Simulation summary

PBEsol on HSE06 geometries gives the zirconium-germanium pair (ZrAl–GeAl) in wurtzite AlN (space group #186) (charge -1, spin 1/2, about Cs symmetry, nucleus: Al with 4 N at 1.88 to 1.90 Å, 5.3 Å from the atom with the most spin, mean of 2 alike) an aluminum-27 nuclear quadrupole coupling eQV_zz/h of 1.53 MHz and a N↑ − N↓ in the atom's Voronoi cell of 0.003 electrons.